Calculated properties

Compound  Symmetry  Method  Remark  E$_{f}$ [eV atom⁻¹]
SrPdCu$_{4}$  F$\bar{4}$3m, no. 216  PBEsol  -  -0.08
CSi$_{3}$  Cm, no. 8  PBEsol  -  0.13
Ti2WC2Si  P63mc  PET-OMAD-S (machine-learned potential)  -  -0.69
ZrTiMoPd  F$\bar{4}$3m, no. 216  PBEsol  -  -0.36
PdPt$_{5}$  C2/m, no. 12  AM05  doubtful: it includes the strain energy of another functional's geometry  -0.01
Li$_{2}$BiIO$_{6}$  Fm$\bar{3}$m, no. 225  LDA  -  -1.00
Hf$_{4}$CuGeN$_{2}$  P$\bar{6}$m2, no. 187  WC  doubtful: it includes the strain energy of another functional's geometry  -1.08
BeSnSb2  I-42d  vdW-DF3-opt1  -  0.01
ZrCoGe$_{2}$Si$_{2}$  R3m, no. 160  PBEsol  -  -0.44
YTiPO  P4/nmm, no. 129  LDA  doubtful: it includes the strain energy of another functional's geometry  -2.31
Mg$_{4}$ZnS$_{5}$  R3m, no. 160  r²SCAN  -  -1.52
YCuW2O8  P-1  HSE06  -  -2.31
AgAl$_{5}$  P$\bar{1}$, no. 2  HSE06  doubtful: it includes the strain energy of another functional's geometry  0.00
Ca2Cu4SeS3  Cm  LDA  -  -1.03
Sr2LaRuO6  R-3  HSE06  not the ground state  -2.44
MnFe$_{2}$CuN  P4/mmm, no. 123  PBEsol  -  -0.13
Zr3TiN  Pm-3m  HSE06  -  -0.74
HfNbC  Pmn21  HSE06  -  -0.67
Cd$_{2}$Sn$_{2}$SSe$_{3}$  P3m1, no. 156  LAK  -  -0.52
ZrW$_{3}$Se$_{7}$Te  P3m1, no. 156  r2SCAN+D3(BJ)  -  -0.68
Zn$_{4}$HgSTe$_{4}$  R3m, no. 160  MS0  -  -0.42
Ti3TaAl2C2  P3m1  WC  -  -0.77
NbMoPt$_{4}$  Pmmm, no. 47  r2SCAN+SOC  -  -0.56
Y3Ga5O4  C2  HSE06  -  -1.61
Sc2RuSn  P4/mmm  LDA  doubtful: it includes the strain energy of another functional's geometry  -0.66
CdYAsSe  R3m, no. 160  HSE06  doubtful: it includes the strain energy of another functional's geometry  -1.01
TaIrCo  P6$_{3}$/mmc, no. 194  optB88-vdW  -  -0.51
CaSrF$_{2}$  R$\bar{3}$m, no. 166  vdW-DF3-opt1  -  -2.97
BeSSeTeZn2  Cm  r²SCAN  -  -0.76
Mo4Se5Te3  P3m1  optB88-vdW  -  -0.46
In$_{5}$GaAs$_{6}$  C222, no. 21  AM05  doubtful: it includes the strain energy of another functional's geometry  -0.23
TaAlCu$_{4}$  F$\bar{4}$3m, no. 216  RPA@r2SCAN  -  0.07